In3Se (R-3m), I substituting for Se, 1 in 7 / r2SCAN meta-GGA / a 4.025 angstrom / lattice constant c 23.42 angstrom / doped-site bond distance d_avg, averaged over the 6 nearest neighbours 3.317 angstrom / relative variation of the volume per atom 2.285 %
RuPt2NiAl4 (I4/mmm), neutral antisite Ru on the Ni sublattice (Ru_Ni), 32 atoms/cell / r2SCAN+rVV10 / electronic density of states near the Fermi level (within about 0.4 eV) 0.291 states/eV per atom
Hf4SnSe8Te2 (P3m1) / r2SCAN meta-GGA / electronic density of states near the Fermi level (within about 0.4 eV) 0.120 states/eV per atom
Y6Bi3TeSe2 (C2/m) / r2SCAN+SOC / mean atomic volume 28.5 Å3/atom
YWN3 (C2/m) / HSE06 hybrid DFT / E_form -0.98 eV/atom
MoRh2 (Pnma), (001) surface, 8.2 Å film / HISS / electronic density of states near the Fermi level (within about 0.2 eV) 0.463 states/eV per atom
WMoGe4, (110)-oriented film, approximately 9 Å thick / PBEsol+DMFT / highest long-lived on-site d-electron moment in the paramagnetic (PM) phase 0.181 μB / largest equal-time local magnetic moment of any d shell 1.788 μB / quasiparticle mass enhancement 1/Z 1.058
Rb2MnHgCl6 (R-3), neutral missing Rb atom (v_Rb), 30 atoms/cell / r2SCAN meta-GGA (remark: not the ground state) / mean outward NN displacement Δr around the defect 0.042 angstrom / maximum change in position of a host atom 0.159 angstrom
Cu3NbS3Se (R3m), P substituting for Se, 1 in 4 / PET-OMAD-S (machine-learned potential) / substitution energy E_sub 1.25 eV
Ti3FeRh2 (P4/mmm), (101) surface plane, 5.6 Å thick layer / HISS / work function φ 3.46 eV
Zr5TiZn6 (Cmmm), (010) surface plane, 6.9 Å thick layer / HSE12 / calculated band gap 0.00 eV
Nb2MoSe2Te4 (P3m1), P incorporated on the Se sublattice (P_Se) (site 2 of 2), doped with 25% phosphorus / optB88-vdW / electronic density of states near the Fermi level (within about 0.4 eV) 0.611 states/eV per atom
NbCo2 (Fd-3m), Na incorporated on the Nb sublattice (Na_Nb), 1 out of 8 / PET-OMat-S (machine-learned potential) / substitution energy E_sub 2.32 eV
CoNi6Cu (P4/mmm), neutral antisite Co on the Ni sublattice (Co_Ni) (next to 4 Co and 8 Ni), 32 atoms/cell / PBEsol+DMFT / highest long-lived on-site d-electron moment in the paramagnetic (PM) phase 1.258 μB / largest equal-time local magnetic moment of any d shell 1.741 μB
Zr2AsN, (110)-oriented film, slab thickness ca. 8 Å, Miller indices {100} in the underlying cubic lattice, P substitution at the outermost As positions / DFT (PBEsol) / avg. NN distance rNN 2.334 angstrom / distance between the outermost atomic planes 5.714 angstrom / distance from a substituted site to the nearest host atom in the film 2.550 angstrom
BaCaSn (Pnma), (001) surface plane, 9.6 Å thick layer / PET-OMat-S (machine-learned potential) / E_surf 0.45 J m-2